DFT results

Calculations on a sheet of NiRe2O8 in P-3m1 (1 layer) with vdW-DF2 yield a CBM depth below vacuum of 5.98 eV.

Calculations on intermetallic CoCu3Ni in Cm with DFT-PBEsol yield a polycrystalline P-wave velocity of 5.554 km s⁻¹, a polycrystalline transverse sound velocity of 2.816 km s⁻¹ and a Debye temperature from elastic constants of 423.4 K.

With WC, we obtain for CuRb4Si2O7 in P-1 a largest atomic spin magnetic moment of 0.493 Bohr magnetons.

With DFT-HSE06, we obtain for the manganese nickel germanide MnNiGe in Pnma an average DOS within approximately ±0.4 eV of the Fermi level of 0.305 states/eV per atom, a spin polarisation near the Fermi level of -4.23 % and a largest atomic spin magnetic moment of 3.813 Bohr magnetons.

With vdW-DF2, we obtain for intermetallic RuPd7Pt in Imm2 (remark: doubtful: the cells may be in different spin or electronic states, so their differences needn't come from the stated change) a mean atomic volume of 16.9 Å^3/atom.

Calculations on intermetallic Sc2Pt5Zn in Pbam with DFT-PBEsol yield a ΔHf of -1.07 eV per atom.

Calculations on intermetallic W2Ir3RhAl2 in I4mm with DFT-r2SCAN yield a mass density of 16.24 g/cm^3, an average nearest-neighbor distance of 2.614 Å, a cell length a of 4.009 Å, a lattice constant c of 14.02 Å, an average distance from Rh to its 12 nearest neighbors of 2.720 Å and an average distance from Ir to its 12 nearest neighbors of 2.721 Å.

With optB88-vdW, we obtain for Pb4Cd2Se5Te in P-3m1 a bulk elastic modulus of 48 GPa.

With DFT-HSE06, we obtain for the (100) surface of Al2O3 in Cmc21 (9.7 Å film) a VBM depth below vacuum of 9.84 eV.

Calculations on Li_Pb in lead oxide PbO2 in Pnma (1 out of 8) with MS-B86bl yield an average DOS within approximately ±0.4 eV of the Fermi level of 0.872 states/eV per atom.

Calculations on Sn3Cd4GeAs8 in I-4m2 with DFT-r2SCAN yield a mean atomic volume of 27.6 Å^3/atom.

With SOGGA, we obtain for Ni_Li in cesium lithium bismuth bromide CsLi2BiBr6 in R-3 (1 out of 6) (remark: doubtful: it includes the strain energy of another functional's geometry) a ΔE_sub of 3.84 eV.

With r²SCAN+D3(BJ)-ATM, we obtain for V_Ca^{×} (4-fold site) in intermetallic Ca3Pd2 in P4/mbm (Pd-rich environment, 30 atoms per supercell) a formation enthalpy of 0.58 eV.

With r²SCAN+D3(BJ), we obtain for La_Zr (site 2 of 2) in SnZrS3Se in P3m1 (1 out of 6) a mean dopant-site bond length (CN = 6) of 3.006 Å and a ΔV/V (per-atom volumes) of 0.378 %.

With DFT-r2SCAN, we obtain for vanadium replacing Ti in zirconium titanium carbide Zr2TiC3 in I4/mmm (1 out of 5) a ΔE_sub of 1.33 eV.

Calculations on intermetallic Y2NiAl8 in P4/mmm with DFT-HSE06 yield an average DOS within approximately ±0.4 eV of the Fermi level of 0.257 states/eV per atom.